First-principles data

formula	space group	theory	deformation potential constant for holes [eV]
monoclinic Sn$_{7}$Au$_{6}$Si$_{3}$P$_{12}$	#5	strained cells' levels (r²SCAN, without spin-orbit coupling)	4.0